First-principles data

rev-vdW-DF2 gives L12 LiAl₃ a bulk modulus of 64 GPa.

HSE06 predicts that monoclinic KInSe₂ in No. 15 has a lattice constant a of 11.563 Å, a lattice constant b of 11.569 Å, a lattice constant c of 15.818 Å and a cell angle β of 100.44 degrees.

HSE06 with spin-orbit coupling predicts that monoclinic antimony telluroiodide in No. 12 (on the r2SCAN+rVV10 structure) has a calculated least direct gap of 1.38 eV.

optB88-vdW predicts that C15 ZrV₂ has a net moment of 0.00 μB per atom.